First-principles data

LaPdGa3Ge (I4mm) / DFT-r2SCAN / Im ε_inter at ħω = 0.5 eV 74 / Im ε_inter at ħω = 0.75 eV 57 / Im ε_inter at ħω = 1 eV 38 / Im ε_inter at ħω = 1.25 eV 22 / Im ε_inter at ħω = 1.5 eV 21 / Im ε_inter at ħω = 2 eV 23
BaPdAgGe2 (I-4m2) / DFT-r2SCAN / Im ε_inter at ħω = 3 eV 8.5 / Im ε_inter at ħω = 5 eV 6.0
Ca3Cu8Ga3 (C2/m) / DFT-r2SCAN / Im ε_inter at ħω = 0.5 eV 114 / Im ε_inter at ħω = 0.75 eV 67 / Im ε_inter at ħω = 1 eV 40 / Im ε_inter at ħω = 1.25 eV 26 / Im ε_inter at ħω = 1.5 eV 20 / Im ε_inter at ħω = 2 eV 13
ordered Sr0.5Ca0.5ZnGa (P-3m1) / DFT-r2SCAN / Im ε_inter at ħω = 3 eV 9.4 / Im ε_inter at ħω = 5 eV 4.5
ZrPTe (P4/nmm) / r2SCAN+rVV10 / Im ε_inter at ħω = 0.5 eV 13 / Im ε_inter at ħω = 0.75 eV 7.5 / Im ε_inter at ħω = 1 eV 7.1 / Im ε_inter at ħω = 1.25 eV 8.7 / Im ε_inter at ħω = 1.5 eV 7.9 / Im ε_inter at ħω = 2 eV 7.8
AuGeS (Pca21) / DFT-r2SCAN / Im ε_inter at ħω = 3 eV 12 / Im ε_inter at ħω = 5 eV 6.4
YMgAuZn (F-43m) / DFT-r2SCAN / Im ε_inter at ħω = 3 eV 12 / Im ε_inter at ħω = 5 eV 5.9
MgAgAl3 (P-1) / DFT-r2SCAN / Im ε_inter at ħω = 0.5 eV 153 / Im ε_inter at ħω = 0.75 eV 98 / Im ε_inter at ħω = 1 eV 68 / Im ε_inter at ħω = 1.25 eV 55 / Im ε_inter at ħω = 1.5 eV 43 / Im ε_inter at ħω = 2 eV 27
Co3Se4 (C2/m) / DFT-r2SCAN / Im ε_inter at ħω = 0.5 eV 27 / Im ε_inter at ħω = 0.75 eV 31 / Im ε_inter at ħω = 1 eV 27 / Im ε_inter at ħω = 1.25 eV 23 / Im ε_inter at ħω = 1.5 eV 23 / Im ε_inter at ħω = 2 eV 18
YHg (Pm-3m) / DFT-r2SCAN / Im ε_inter at ħω = 0.5 eV 15 / Im ε_inter at ħω = 0.75 eV 8.9 / Im ε_inter at ħω = 1 eV 12 / Im ε_inter at ħω = 1.25 eV 15 / Im ε_inter at ħω = 1.5 eV 18 / Im ε_inter at ħω = 2 eV 17
Pd6AuSn (C2/m) / DFT-r2SCAN / Im ε_inter at ħω = 0.5 eV 53 / Im ε_inter at ħω = 0.75 eV 41 / Im ε_inter at ħω = 1 eV 33 / Im ε_inter at ħω = 1.25 eV 29 / Im ε_inter at ħω = 1.5 eV 26 / Im ε_inter at ħω = 2 eV 19
Pd6CuSb (P4/mmm) / DFT-r2SCAN / Im ε_inter at ħω = 3 eV 12 / Im ε_inter at ħω = 5 eV 5.9
CaAs2P (P-1) / DFT-r2SCAN / Im ε_inter at ħω = 3 eV 13 / Im ε_inter at ħω = 5 eV 12
Cu2Au4Al (I4/mmm) / DFT-r2SCAN / Im ε_inter at ħω = 0.5 eV 60 / Im ε_inter at ħω = 0.75 eV 64 / Im ε_inter at ħω = 1 eV 49 / Im ε_inter at ħω = 1.25 eV 26 / Im ε_inter at ħω = 1.5 eV 14 / Im ε_inter at ħω = 2 eV 9.4
Y5AsSe4 (Immm) / DFT-r2SCAN / Im ε_inter at ħω = 0.5 eV 5.4 / Im ε_inter at ħω = 0.75 eV 1.7 / Im ε_inter at ħω = 1 eV 1.1 / Im ε_inter at ħω = 1.25 eV 1.1 / Im ε_inter at ħω = 1.5 eV 1.2 / Im ε_inter at ħω = 2 eV 1.2
BaAuZn (P-6m2) / DFT-r2SCAN / Im ε_inter at ħω = 0.5 eV 38 / Im ε_inter at ħω = 0.75 eV 31 / Im ε_inter at ħω = 1 eV 34 / Im ε_inter at ħω = 1.25 eV 24 / Im ε_inter at ħω = 1.5 eV 14 / Im ε_inter at ħω = 2 eV 14
VRh8Ga2 (C2/m) / DFT-r2SCAN / Im ε_inter at ħω = 3 eV 19 / Im ε_inter at ħω = 5 eV 6.0
Sc2NiGe2 (P4/mbm) / DFT-r2SCAN / Im ε_inter at ħω = 3 eV 13 / Im ε_inter at ħω = 5 eV 9.2
Hf3Fe2In3 (P-62m) / DFT-r2SCAN / Im ε_inter at ħω = 3 eV 16 / Im ε_inter at ħω = 5 eV 9.8
Fe3Ni (P4/mmm) / DFT-r2SCAN / Im ε_inter at ħω = 0.5 eV 36 / Im ε_inter at ħω = 0.75 eV 41 / Im ε_inter at ħω = 1 eV 24 / Im ε_inter at ħω = 1.25 eV 18 / Im ε_inter at ħω = 1.5 eV 18 / Im ε_inter at ħω = 2 eV 17
Ba2Ag6ZnGa (R-3m) / DFT-r2SCAN / Im ε_inter at ħω = 3 eV 5.9 / Im ε_inter at ħω = 5 eV 4.1
YMn2Si2C (P4/mmm) / DFT-r2SCAN / Im ε_inter at ħω = 0.5 eV 52 / Im ε_inter at ħω = 0.75 eV 43 / Im ε_inter at ħω = 1 eV 31 / Im ε_inter at ħω = 1.25 eV 26 / Im ε_inter at ħω = 1.5 eV 22 / Im ε_inter at ħω = 2 eV 17
Sr3SnGe3 (Cmcm) / DFT-r2SCAN / Im ε_inter at ħω = 3 eV 14 / Im ε_inter at ħω = 5 eV 6.3
VMo7 (P4/mmm) / DFT-r2SCAN / Im ε_inter at ħω = 3 eV 24 / Im ε_inter at ħω = 5 eV 18